Q: What does DFT-PBEsol give for the band of the antisymmetric Hf-O stretch of O bonded to three Hf (mixed with the Hf-F stretch of F bonded to Hf; one mode per cell) on amorphous HfO₂ slab bearing 6.7 F atoms per nm² of surface (1.2 nm² cell) (remark: not checked against measurements; one small patch, and a learned potential made the glass)?
A: The infrared intensity (per cell, field normal to the surface) is 3.2 km/mol.

Q: What does DFT-HSE06 give for an Ir atom occupying an Al lattice site (IrAl) in alpha-Al₂O₃ (charge +1, spin 1/2, about C3 symmetry, nucleus: Al with 6 O at 1.81 to 2.07 Å, 2.72 Å from the atom with the most spin) (remark: the isotropic part lacks core polarization)?
A: The principal ²⁷Al hyperfine value (smallest in size) is 3.76 MHz, the principal ²⁷Al hyperfine value (middle in size) is 3.76 MHz and the principal ²⁷Al hyperfine value (largest in size) is 7.13 MHz.